DFT results

- TiSi3Ge4 (space group P-43m, no. 215): PBE bulk modulus 66 GPa
- ordered Mg0.2Cd0.8Ag (space group P4/mmm, no. 123), -2% biaxial strain parallel to (110): r²SCAN lattice constant a 3.384 Å, lattice constant c 15.83 Å, density 9.286 g/cm³, mean distance to the nearest neighbour 2.827 Å, shortest distance from Cd to its first shell of neighbours 2.838 Å, longest distance from Cd to its first shell of neighbours 3.384 Å
- CuNiRu (space group P3m1, no. 156), constrained to the CoNiCu lattice: r²SCAN density of states within about 0.2 eV of the Fermi level 0.939 states/eV per atom
- PdPtCoFe9 (space group Pm, no. 6), uniaxial [001] strain of -1.6%: PBEsol density of states within about 0.4 eV of the Fermi level 0.851 states/eV per atom, spin polarisation near the Fermi level -45.22 %, largest spin moment on one atom 2.730 μB, energy relative to the unstrained cell 1.626 meV/atom, uniaxial stress, positive in tension -2.087 GPa
- ordered In0.5Ga0.5N (space group P3m1, no. 156), +1% biaxial strain parallel to (0001): PBEsol lattice constant a 3.388 Å, lattice constant c 5.467 Å, density 6.496 g/cm³, mean distance to the nearest neighbour 2.000 Å, shortest distance from Ga to its first shell of neighbours 1.926 Å, longest distance from Ga to its first shell of neighbours 2.038 Å
- AlGaCu2O4 (space group P-3m1, no. 164): PBE+U electron effective mass 0.49 electron masses
- Y2OSe2, sheet: r²SCAN ionization energy 4.8 eV
- PSbO4 (space group Cmmm, no. 65): LDA density of states within about 0.2 eV of the Fermi level 0.072 states/eV per atom
- L12 AuAg3 (space group Pm-3m): PW91 density of states within about 0.2 eV of the Fermi level 0.305 states/eV per atom
- Sn7MgO8 (space group I4mm, no. 107), +3.6% shear deformation between [100] and [001]: LDA (remark: doubtful: the gap is so narrow that the bands may be crossed or inverted) calculated band gap 0.1 eV
- ordered CdCl1.5Br0.5 (space group P3m1, no. 156): LDA bulk modulus 30 GPa
- In5PAsSb3 (space group R3m): PET-OMat-S (machine-learned potential) formation energy -0.1 eV per atom
- Pb2Mn3O9 (space group Cc, no. 9): r²SCAN largest spin moment on one atom 3.540 μB
- PbSiGe2 (space group R3m), +2.4% uniaxial strain along [0001]: PBE lattice constant a 4.205 Å, lattice constant c 21.62 Å, density 5.725 g/cm³, mean distance to the nearest neighbour 2.531 Å, shortest distance from Ge to its first shell of neighbours 2.440 Å, longest distance from Ge to its first shell of neighbours 2.827 Å
- PbO, sheet, +2% uniaxial strain along a shortest lattice vector: PBEsol transverse strain in the plane -1.704 %
- Cd2HfPbO6 (space group I4/m): SevenNet-0 (machine-learned potential) (remark: without LO-TO splitting) highest zone-center phonon 783 cm⁻¹
- LiPt6Zn (space group P4/mmm): PET-OMAD-S (machine-learned potential) lowest optical phonon at the zone centre (negative if imaginary) 75.16 cm⁻¹
- indium antimonate (space group P-4m2, no. 115), under an applied pressure of 2 GPa: PBEsol volume 11 Å³ per atom
- In7P5As2 (space group Imm2, no. 44), ordered Imm2 structure with 43% unlike-atom pairs: PBE+D3 calculated band gap 0.2 eV
- TiZr2HfO8 (space group C222, no. 21): PET-OMat-S (machine-learned potential) volume 14 Å³ per atom
- AlWN2 (space group P3m1, no. 156): MACE-MPA-0 (machine-learned potential) shear modulus (Hill average) 73.50 GPa, Young's modulus (Hill average) 199.2 GPa, elastic constant C11 345.8 GPa, elastic constant C12 194.9 GPa, elastic constant C13 169.6 GPa, elastic constant C33 310.3 GPa
- Mo3Ta5 (space group R32, no. 155): EAM (force field) bulk modulus 215 GPa
- ordered Ge1.5Si1.5N4 (space group P-6, no. 174), +0.8% biaxial strain parallel to (0001): PBEsol energy relative to the unstrained cell 2.031 meV/atom, mean in-plane stress, positive in tension 3.723 GPa
- CuMg3O4 (space group P2/m, no. 10): PBE longitudinal speed of sound in a polycrystal 7.707 km/s, transverse speed of sound in a polycrystal 4.230 km/s, elastic Debye temperature 660.1 K